{"formula": "ScPt2Al", "sg": "P63/mmc", "case": "on the lattice of ScPt2Sn", "xc": "HSE06 hybrid DFT", "density of states within about 0.2 eV of the Fermi level [states/eV per atom]": 0.550}
{"formula": "ZnBeB", "sg": "F4̄3m, cubic", "xc": "SevenNet-l3i5 (machine-learned potential)", "remark": "without LO-TO splitting", "highest zone-center phonon frequency [cm⁻¹]": 528}
{"formula": "Bi₅Ga₂In₃", "sg": "R3m, rhombohedral", "xc": "PET-OMAD-S (machine-learned potential)", "formation energy [eV per atom]": 0.07}
{"formula": "HgPd₅", "sg": "Cmmm, orthorhombic", "case": "lattice parameters set to Pd₅Zn values", "xc": "HSE06 hybrid DFT", "calculated band gap [eV]": 0.00}
{"formula": "ZnCaSrAs₂", "sg": "Cmc2₁, orthorhombic", "xc": "PET-OMAD-S (machine-learned potential)", "formation energy [eV per atom]": -1.01}
{"formula": "Al₂RhNi", "sg": "P3m1, trigonal", "case": "lattice parameters set to NiCuAl₂ values", "xc": "OFR2", "density of states within about 0.2 eV of the Fermi level [states/eV per atom]": 0.606, "mean Fermi velocity [10⁵ m/s]": 3.956}
{"formula": "Zn₂Ag₂TeO₆", "sg": "C2/m, monoclinic", "xc": "DFT (PBEsol)", "lowest optical phonon at the zone centre (negative if imaginary) [cm⁻¹]": 57.39}
{"formula": "Al₄Co", "sg": "I4/m, tetragonal", "xc": "SevenNet-0 (machine-learned potential)", "formation energy [eV per atom]": -0.23, "experimental value": "Al4Co (phase not stated): formation enthalpy -38.5 kcal/mol (298 K)"}
{"formula": "Cd₃Mg₂Se₂Te₃", "sg": "Imm2, orthorhombic", "case": "under 2 GPa", "xc": "DFT (PBEsol)", "lowest optical phonon at the zone centre (negative if imaginary) [cm⁻¹]": 26.06}
{"formula": "rock-salt YN", "case": "+1.5% [001] uniaxial strain", "xc": "QSGW", "calculated band gap [eV]": 1.37, "experimental value": "unstrained YN (Fm-3m): band gap 1.5 eV"}
{"formula": "HfTeSe", "sg": "C2/m", "case": "at 6 GPa", "xc": "rVV10", "lowest optical phonon at the zone centre (negative if imaginary) [cm⁻¹]": 62.38}
{"formula": "ScCu4Al", "sg": "F-43m", "xc": "WC", "bulk modulus [GPa]": 142}
{"formula": "Y₂La₃Si₂O₁₂", "sg": "C2/m, monoclinic", "xc": "HSE06 hybrid DFT", "density of states within about 0.4 eV of the Fermi level [states/eV per atom]": 0.316}
{"formula": "Cu2MnSiSe4", "sg": "I-42m", "xc": "HSE06 hybrid DFT", "volume [Å³ per atom]": 22.1}
{"formula": "FeGe2", "sg": "I4/mcm", "case": "+2.4% biaxial strain in the (110) plane, other dimensions held", "xc": "PBEsol+DMFT", "largest lasting moment of a d shell in the paramagnet [μB]": 1.037, "largest instantaneous moment of a d shell [μB]": 1.961, "mass enhancement of the quasiparticles": 2.781}
{"formula": "SrGaAlS4", "sg": "P4/nbm", "xc": "DFT (PBEsol)", "formation energy [eV per atom]": -1.34}